Simulation summary

compound  symmetry  case  method  remark  result
Pt4InP  No. 123  -  r2SCAN  -  mean density of states in a window of roughly ±0.4 eV centred on E_F 0.309 states/eV per atom
La3PbC  No. 166  In_Pb, 1 out of 7  r2SCAN  -  mean density of states in a window of roughly ±0.4 eV centred on E_F 0.497 states/eV per atom
Sr5MgZn2  No. 69  Zn_Mg^0, periodic cell with 32 atoms  HSE06  -  mean density of states in a window of roughly ±0.4 eV centred on E_F 0.940 states/eV per atom
Sc3Ru2Ni  No. 123  Fe_Ni, 1 out of 4  PBEsol  -  mean density of states in a window of roughly ±0.4 eV centred on E_F 0.692 states/eV per atom; spin polarisation of the electronic states near the Fermi level -19.39 %; total spin moment m_s of the cell 1.713 Bohr magnetons; maximum local spin moment 1.823 Bohr magnetons
Nb2C  P-3m1  Au substituting for Nb, 1 in 18  SCAN+rVV10  -  mean density of states in a window of roughly ±0.4 eV centred on E_F 0.380 states/eV per atom
GaAl3N3As  No. 156  -  HSE06  -  mean density of states in a window of roughly ±0.4 eV centred on E_F 0.069 states/eV per atom
YPdZn4  F-43m  Fe substituting for Pd, 1 in 4  HSE06  -  mean density of states in a window of roughly ±0.4 eV centred on E_F 0.322 states/eV per atom; spin polarisation of the electronic states near the Fermi level 8.74 %; total spin moment m_s of the cell 1.356 Bohr magnetons; maximum local spin moment 3.093 Bohr magnetons
LiBa2PtO6  No. 225  V_Ba^0, periodic cell with 40 atoms  PBEsol  -  mean density of states in a window of roughly ±0.4 eV centred on E_F 0.750 states/eV per atom
CdSnGePAs  No. 1  -  r²SCAN+SOC  -  mean density of states in a window of roughly ±0.4 eV centred on E_F 0.078 states/eV per atom
Hf4Co7Si6  No. 229  Au_Co (6-fold site), 1 out of 14  HSE06  -  mean density of states in a window of roughly ±0.4 eV centred on E_F 0.387 states/eV per atom
La2Sb  No. 62  -  WC  -  mean density of states in a window of roughly ±0.4 eV centred on E_F 1.123 states/eV per atom
Zr2CuAs4  No. 115  V_As^0 (site 2 of 3), periodic cell with 28 atoms  r²SCAN+rVV10+SOC  -  mean density of states in a window of roughly ±0.4 eV centred on E_F 0.242 states/eV per atom
La2ScRh4P3  No. 115  As_P (8-fold site), 1 out of 12  r²SCAN+SOC  -  mean density of states in a window of roughly ±0.4 eV centred on E_F 0.547 states/eV per atom
Al5BN3As3  No. 156  V_Al^0 (site 5 of 5), periodic cell with 48 atoms  LDA  -  mean density of states in a window of roughly ±0.4 eV centred on E_F 0.092 states/eV per atom
WPt6Cu  No. 123  Pd_Pt (next to 4 Cu and 8 Pt), 1 out of 24  HSE06  -  mean density of states in a window of roughly ±0.4 eV centred on E_F 0.446 states/eV per atom
Ce2InGe2  No. 127  -  PBEsol+SOC  -  mean density of states in a window of roughly ±0.4 eV centred on E_F 2.986 states/eV per atom; maximum local spin moment 0.565 Bohr magnetons; max. abs. orbital moment on a single atom 0.596 Bohr magnetons
V3C  No. 63  O_C, 1 out of 6  PBEsol  -  mean density of states in a window of roughly ±0.4 eV centred on E_F 0.600 states/eV per atom
LaNb26C27  No. 225  -  SG4  -  mean density of states in a window of roughly ±0.4 eV centred on E_F 0.372 states/eV per atom
Cu2HgSnS2Te2  C2  neutral Hg vacancy, 32-atom cell  HSE06  doubtful: the run may have ended in a false, metastable or unconverged electronic or spin state  mean density of states in a window of roughly ±0.4 eV centred on E_F 0.316 states/eV per atom
1T-VS2  P-3m1  Pb substituting for V, 1 in 9  rVV10  -  mean density of states in a window of roughly ±0.4 eV centred on E_F 0.635 states/eV per atom; total spin moment m_s of the cell 0.000 Bohr magnetons; maximum local spin moment 0.000 Bohr magnetons
Pd5CuSe8  No. 119  V_Pd^0 (4-fold site), periodic cell with 28 atoms  HSE06  -  mean density of states in a window of roughly ±0.4 eV centred on E_F 0.378 states/eV per atom
Hf2ZrAl  No. 123  Al_Zr^0, periodic cell with 32 atoms  PBEsol  -  mean density of states in a window of roughly ±0.4 eV centred on E_F 0.798 states/eV per atom
MnCo2Al  Fm-3m  Au substituting for Co, 1 in 16  N12  -  mean density of states in a window of roughly ±0.4 eV centred on E_F 0.531 states/eV per atom; spin polarisation of the electronic states near the Fermi level 66.93 %; total spin moment m_s of the cell 34.02 Bohr magnetons; maximum local spin moment 2.719 Bohr magnetons
La3Zn2  No. 139  -  optB88-vdW  -  mean density of states in a window of roughly ±0.4 eV centred on E_F 0.937 states/eV per atom
Zr7TaAu2C4As2  No. 8  distant dopant pair  HISS  -  mean density of states in a window of roughly ±0.4 eV centred on E_F 0.391 states/eV per atom
VSn2Pt2Se10  No. 164  -  r²SCAN+D3(BJ)  -  mean density of states in a window of roughly ±0.4 eV centred on E_F 0.266 states/eV per atom; spin polarisation of the electronic states near the Fermi level 52.90 %; maximum local spin moment 1.707 Bohr magnetons
Ir5Rh3  No. 65  -  LDA  -  mean density of states in a window of roughly ±0.4 eV centred on E_F 1.096 states/eV per atom
V6IrAl  Pm-3  neutral V vacancy, 32-atom cell  PBEsol  -  mean density of states in a window of roughly ±0.4 eV centred on E_F 0.981 states/eV per atom
Mg2ScSn  No. 123  Sb_Sn, 1 out of 8  SOGGA  -  mean density of states in a window of roughly ±0.4 eV centred on E_F 0.430 states/eV per atom
Mo2BC  No. 63  P_C, 1 out of 8  HSE06  -  mean density of states in a window of roughly ±0.4 eV centred on E_F 0.284 states/eV per atom
V2W3N5  No. 8  -  AM05  -  mean density of states in a window of roughly ±0.4 eV centred on E_F 0.512 states/eV per atom
Ba2IrO4  No. 139  Se_O (next to 1 Ir), 1 out of 20  optB86b-vdW  -  mean density of states in a window of roughly ±0.4 eV centred on E_F 0.510 states/eV per atom